crystal, space group, case, functional, average displacement of first-nearest-neighbor atoms away from the defect site [Å], maximum displacement of a host atom from its unrelaxed position [Å]
GeFe2O4, Fd-3m, "neutral V_Fe, 28 atoms per supercell", GGA-PBEsol, 0.092, 0.188